Calculated properties

According to DFT-HSE06, Bi on Y's site in cubic Y2O3 in Ia-3 (in its lowest form at each charge) (remark: not checked against measurements) has a lowest principal value of the elastic dipole (positive if it expands the crystal) (charge 0) of 4.5 eV, a middle principal value of the elastic dipole (positive if it expands the crystal) (charge 0) of 4.5 eV and a highest principal value of the elastic dipole (positive if it expands the crystal) (charge 0) of 5.1 eV.

According to DFT-HSE06, a complex of a C-on-B substitution and a C-on-B substitution in c-BN (charge -1, spin 1/2, about C1 symmetry, nucleus: B with 4 N at 1.49 to 1.59 Å, 2.81 Å from the atom with the most spin) (remark: this charge is never the stable one) has a quadrupole coupling eQVzz/h of ¹¹B of -0.85 MHz, a field-gradient asymmetry η of 0.34, a net spin on the atom (in its Voronoi cell) of 0.004 electrons, a net s spin on the atom (in its PAW sphere) of -0.002 electrons and a net p spin on the atom (in its PAW sphere) of -0.003 electrons.

At the PBEsol on HSE06 geometries level, a Hg-on-Mg substitution in rock salt MgO (charge +2, spin 1, about Oh symmetry, nucleus: O with 5 Mg at 2.13 to 2.16 Å and 1 Hg at 2.15 Å, 2.15 Å from the atom with the most spin, mean of 6 alike) shows an isotropic ¹⁷O hyperfine coupling a of -14.7 MHz, an axial ¹⁷O hyperfine coupling b (A∥ = a + 2b) of -17.5 MHz, a quadrupole coupling eQVzz/h of ¹⁷O of -6.38 MHz and a net spin on the atom (in its Voronoi cell) of 0.213 electrons.

At the r²SCAN-D4//ωB97X-D3(BJ) level, gaseous SeCl(OtBu) (name: (tert-butoxo)chloroselenium) (remark: not checked against measurements; the ion is at best metastable) shows an adiabatic ionization energy of 8.15 eV.

According to RPBE on r²SCAN geometries, the Fe interstitial in Ti5Si3 in P6_3/mcm (remark: not checked against measurements) has a solution energy (against bulk Fe) of 1.09 eV.

At the G0W0@ωB97X-D3(BJ)//ωB97X-D3(BJ) level, gaseous ZnHBr (name: bromohydridozinc) shows a binding energy of occupied level 1 (counted from the highest, with levels of like energy grouped) of 10.8 eV.

According to HISS + one-dimensional multiphonon theory with HSE06 coupling, interstitial Fe in wurtzite GaN in P63mc (net spin 4 μB at charge +2 and 3 μB at charge +1) (remark: other routes probably dominate; depends on where the coupling is taken; such values missed their lab check badly, and real capture can be far faster) has a direct multiphonon capture cross-section at 300 K (electron capture at charge +2) of 9.3e-20 cm².

According to B2GP-PLYP-D3(BJ)//ωB97X-D3(BJ), gaseous AsMe2(NHtBu) (name: (tert-butylamino)dimethylarsine) (remark: not checked against measurements) has a vertical ionization energy of 8.34 eV and an adiabatic ionization energy of 7.36 eV.

According to harmonic transition-state theory on RPBE//rev-vdW-DF2, loss of one H atom from adsorbed CNH to the surface, forming CN* and H*, on Al-terminated NiAl(100) has a log10 of the forward rate constant in s⁻¹ (200 °C) of -1.3, a log10 of the forward rate constant in s⁻¹ (300 °C) of 1.4, a log10 of the forward rate constant in s⁻¹ (400 °C) of 3.2 and a log10 of the backward rate constant in s⁻¹ (300 °C, per site at unit coverages) of 1.0.

At the harmonic transition-state theory on rev-vdW-DF2 level, the elementary step *Al(CH3CH(CH2)CH3)2I → *Al(CH3CH(CH2)CH3)2 + *I over the Al-terminated Al3Ti (110) facet (remark: this method missed its lab check on barriers; no saddle, as the path falls straight to the products; further bonds break past the saddle) shows a log10 of the forward rate constant in s⁻¹ (200 °C) of 12.5, a log10 of the forward rate constant in s⁻¹ (300 °C) of 12.4, a log10 of the forward rate constant in s⁻¹ (400 °C) of 12.4 and a log10 of the backward rate constant in s⁻¹ (300 °C, per site at unit coverages) of 10.2.

According to LAK on r²SCAN geometries, an O atom (bonded to 1 Ga and 3 Zn; to 1 Ga and 2 Zn without the defect; 2.71 Å from the defect) at interstitial H (charge +1; as a hydroxyl; nearest metals Ga at 2.3 Å, Zn at 2.4 Å, Zn at 2.5 Å, Ga at 2.7 Å and Ga at 2.8 Å) in amorphous Ga-Zn oxide (Ga:Zn = 1:1) (remark: such values missed their lab check; a learned potential made the glass) has a quadrupole coupling C_Q of ¹⁷O of -3.54 MHz.

According to a mean-field microkinetic model on rev-vdW-DF2 (worse than guessing on published processes), thermal ALD of TiSi on Si-terminated TiSi(210) (axes b < c < a) from Ti(N(CH3)2)4, then SiH4, then H2 (doses: 10 Pa for 2 s then 100 Pa for 10 s then 100 Pa for 10 s, with 5 s purges) (remark: this model missed its lab check; growth from the precursor alone may be false; the model has no sink for the precursor's carbon, so any that stays limits growth; saturation is unsure, as dense layers rebuild the surface; self-limited growth, off the film's composition) has a net Si growth per cycle (300 °C) of 9.3 atoms/nm², a net Ti growth per cycle (300 °C) of 4.7 atoms/nm², a net Si growth per cycle (400 °C) of 5.8 atoms/nm² and a net Ti growth per cycle (400 °C) of 2.9 atoms/nm².

According to DFT-PBEsol, the band of the O-H stretch of OH bonded to Hf (one mode per cell) at the reacting site after the step Hf-O-H* + ZnEt2 → Hf-O-ZnEt* + C2H6 (earlier: HfCl4 binds at O-H and loses Cl as HCl, then H2O replaces the grafted group's Cl with OH, releasing HCl (three times)) on α-cristobalite SiO2(101) with 4.9 single silanols per nm² (1.6 nm² cell) (remark: not checked against measurements; another conformer than in r2SCAN+rVV10; the product may have lower forms) has an infrared intensity (per cell, field normal to the surface) of 3.0 km/mol.

According to DFT (LDA), (Zn, Ti) co-doped layered hexagonal AlN with 8.33% Zn and 8.33% Ti on the cation sites, layers held flat (+2% biaxial strain relative to the wurtzite phase's (0001) plane, one Al40Zn4Ti4N48 SQS cell) (remark: not checked against measurements) has an energy relative to the wurtzite film of 188.8 meV per formula unit.

At the DFT-r2SCAN level, P on In's site in zinc-blende InP in F-43m (charge 0, C3v symmetry, local vibrational mode: the 4th highest of 6, mostly of atoms other than the defect's P, 2-fold degenerate, in a phonon gap) shows a share of the mode's kinetic energy (on a P 2.26 Å from the defect's P, the highest in share of 3 such) of 0.30, a share of the mode's kinetic energy (on a P 2.26 Å from the defect's P, the 2nd highest in share of 3 such) of 0.28, a share of the mode's kinetic energy (on a P 2.26 Å from the defect's P, the 3rd highest in share of 3 such) of 0.17 and a share of the mode's kinetic energy (on the defect's P) of 0.05.

At the DFT-r2SCAN level, an O atom (bonded to 2 In and 1 Ga; to 2 In, 1 Ga and 1 Zn without the defect; 2.84 Å from the defect) at an O vacancy (charge +2; the missing O was bonded to 2 In and 2 Zn; nearest metals In at 2.4 Å, In at 2.4 Å, Zn at 2.6 Å, Zn at 3.4 Å and Zn at 3.5 Å) in amorphous multicomponent oxide with In, Ga and Zn cations in a mole ratio of 2:1:3 (remark: such values missed their lab check; a learned potential made the glass) shows a quadrupole coupling C_Q of ¹⁷O of 4.25 MHz and a field-gradient asymmetry η of 0.55.

At the HSE06 (relaxed in HSE06) + transition-state theory with r²SCAN prefactors level, O_i in a-InGaZnO4 (average over sites) (remark: a learned potential made the glass; not checked against measurements; it may sooner change its charge at some sites; a lower hop is often missed) shows a log10 of the lowest-barrier hop's rate per second (charge -2, the spare oxide ion moves on, at 100 °C) of 0.6, a log10 of the lowest-barrier hop's rate per second (charge -2, the spare oxide ion moves on, at 250 °C) of 4.2 and a log10 of the lowest-barrier hop's rate per second (charge -2, the spare oxide ion moves on, at 400 °C) of 6.2.

At the DFT-r2SCAN level, cubic SrTiO3 (Pm-3m) with F on 1.23% of the O sites (6.2×10²⁰ cm⁻³) (periodic array of neutral dopants, at the undoped r2SCAN lattice, no spin-orbit coupling) (remark: not checked against measurements; forms that distort the whole host were lower) shows a dopant scattering potential for electrons (rms matrix element times cell volume, between states 0.54 Å⁻¹ apart and 0.04 eV from the band edge) of 3 eV Å³.

According to PBEsol at r²SCAN's lattice, a complex of a La-on-Hf substitution and the H interstitial in monoclinic HfO2 (C1 geometry, q = -2) has a mean distance from H to 2 Hf neighbours (for the defect's H, 96-site cell, one k-point) of 2.083 Å.

According to DFT-r2SCAN, an O atom (bonded to 4 In; 2.75 Å from the defect) at interstitial H (charge -1; as a hydroxyl; nearest metals Zn at 2.3 Å, Zn at 2.5 Å, In at 2.6 Å, In at 2.6 Å and In at 2.8 Å) in In-Zn-O in the amorphous phase (In:Zn at. ratio 1:2) (remark: not checked against measurements; a learned potential made the glass; it may ionize in a larger cell; metals trap two of the electrons, and in HSE06 such forms are almost never as stable as charge +1; includes a lasting rearrangement of the glass; without the cell's charged background, about 0.2 eV higher per unit of positive charge; with the core hole its sign may differ) has an initial-state O 1s binding-energy shift (relative to its element's mean in the defect-free film) of -0.01 eV and an initial-state O 1s binding-energy shift (relative to the same atom without the defect) of 0.04 eV.

At the DFT-r2SCAN level, an extra Co atom in OSG (SiCOH) in which one quarter of the bridges are CH2 (net charge 0, mean of the cells) (remark: the glass is a bond-switching model) shows a Bader charge of Co (at the start of migration) of 0.95 e, a net spin moment (at the start of migration) of 3 μB, a distance from Co to its nearest atom (at the start of migration) of 1.57 Å and a strain energy of the glass (at the start of migration) of 4.94 eV.

At the HISS level, an O vacancy near the interface of amorphous Al2O3 on monolayer MoS2 (6.3 Å into the amorphous Al2O3 from interface 2, at a site bonded to 3 Al, Fermi level at the VBM of monolayer MoS2, against O2 molecules) (remark: one site in one model; includes a wider rearrangement of the stack; an unsure charge correction; not checked against measurements) shows a formation energy (charge +1) of 3.44 eV.

According to DFT-r2SCAN, Ge migration by the interstitial mechanism in HfC in Fm-3m has a Bader charge of Ge (in the lowest state) of -0.89 e, a magnetic moment of Ge (in the lowest state) of 0 μB, a relaxation volume (in the lowest state) of 19.7 Å³, a shortest Ge-C distance (in the lowest state) of 2.07 Å and a shortest Ge-Hf distance (in the lowest state) of 2.51 Å.

According to harmonic transition-state theory on optB88-vdW//rev-vdW-DF2, the reaction Al(CH3)3* → Al(CH3)2* + CH3* on Al-terminated RuAl(100) precovered with 3.1 (Cp) per nm² (periodic surface cell of 1.61 square nanometres) (remark: the same calculation in rev-vdW-DF2 missed its lab check on clean surfaces' barriers; an adsorbed state may be short-lived; the barrier may be far too high, as the path may not begin at the reactant's lowest pose) has a log10 of the backward rate constant in s⁻¹ (300 °C, per site at unit coverages) of -1.5.

At the DFT-HSE06 level, the Ti interstitial in Ge4Se3S in P-1 (atomically ordered alloy) (remark: a lower state may be missing; a charge may not be stable; this method missed its lab check) shows a lowest stable charge of -2 e.

According to PBEsol ΔSCF on r²SCAN+rVV10 geometries, a surface Ru atom (bonded to 9 Ru, and to Cl of the adsorbate; 1.2 Å below the adsorbate-free surface's top heavy atom; one of 2 alike) beside intact adsorbed NbCl5 on (2×2)-O/Ru(0001) (0.25 ML, hcp hollow) (surface concentration Γ = 0.99 nm⁻²) (remark: its lab check passed, but had no case like this) has a core-level Ru 3d5/2 binding energy (from the Fermi level, calibrated to one measured line) of 279.71 eV and a core-level Ru 3d5/2 binding-energy shift (relative to the substrate's own line) of -0.29 eV.

At the r²SCAN+rVV10 level, an MFM capacitor at V = 0 (film: Pca21 Hf0.5Zr0.5O2 (001), both electrodes: TiN (111) with N termination) (10 cation layers, ordered alloy, rock-salt TiN strained to match the film, abrupt interfaces, single domain, polarization referenced to cubic fluorite) (remark: the same calculation in HSE06 missed its lab check; an electrode reconstructed) shows an electron barrier (interface that the polarization points away from) of 2.61 eV, an electron barrier (interface that the polarization points toward) of 4.27 eV, a hole barrier (interface that the polarization points away from) of 2.01 eV and a hole barrier (interface that the polarization points toward) of 0.36 eV.

At the optB88-vdW//rev-vdW-DF2 level, cyclo-CH(SiI3)CHCHCHCH_ads at the Co/Si-terminated CoSi2(110) surface (remark: the same calculation in rev-vdW-DF2 missed its lab check on binding energies) shows a harmonic free energy of adsorption at 10 Pa (200 °C) of -0.07 eV, a harmonic free energy of adsorption at 10 Pa (300 °C) of 0.27 eV and a harmonic free energy of adsorption at 10 Pa (400 °C) of 0.61 eV.

According to TASK, oxygen vacancy near the a-La2O3/a-HfO2 interface (layer: amorphous HfO2, distance from interface 2: 4.1 Å, bonded atoms: 3 Hf) (remark: one site in one model; the same calculation in HSE06 missed its lab check) has a transition level above valence band of amorphous La2O3 (+1/0) of 2.91 eV and a transition level above valence band of amorphous La2O3 (0/-2) of 3.82 eV.

At the HISS level, an ordinary Si–O bond near the interface between the SiO2 film and Si0.75Ge0.25(001) strained to match Si (0.6 Å into the Si0.75Ge0.25 from interface 1, total charge 0, reaction: Si-O + HF → Si-F + H-O) (remark: one path at one site in one model; not checked against measurements) shows an energy of the initial state relative to the neutral site alone and HF in the gas of 0.19 eV, an energy of the transition state relative to the neutral site alone and HF in the gas of 1.27 eV and an energy of the final state relative to the neutral site alone and HF in the gas of 0.80 eV.

At the DFT-r2SCAN level, tetragonal P42/nmc Hf0.5Zr0.5O2 co-doped with Sc on 3.12% of cation sites and H on 1.56% of anion sites (zero stress, one Zr16Hf15ScO63H special quasirandom structure (SQS)) (remark: the same calculation in r2SCAN+rVV10 missed its lab check) shows an energy relative to the polar Pca21 phase of 54.0 meV per formula unit.

According to RPBE//rev-vdW-DF2, CH2CO adsorbed on Si-terminated MnP-type RhSi(011) (axes b < a < c) precovered with 15.2 Si per nm² (periodic surface cell of 1.58 square nanometres) (remark: the same calculation in rev-vdW-DF2 missed its lab check on clean surfaces) has an adsorption energy (negative if bound) of -1.28 eV and a change in adsorption energy from the clean surface (positive if weaker) of -0.41 eV.